Simulation summary

* InGaZnO4 with an amorphous structure, O atom (of a hydroxyl; neighbours Ga at 2.00 Å (which has 5 O), In at 2.28 Å (5 O); H at 0.982 Å; 0.98 Å from the defect) at interstitial H (charge +1; as a hydroxyl; nearest metals Ga at 2.4 Å, In at 2.6 Å, Ga at 2.8 Å, Ga at 2.9 Å and Zn at 3.0 Å): HSE06 on r2SCAN geometries (remark: such values missed their lab check; a learned potential made the glass; includes a lasting rearrangement of the glass) ¹⁷O NMR quadrupolar coupling parameter C_Q 6.78 MHz, asymmetry parameter of the nuclear quadrupole interaction 0.70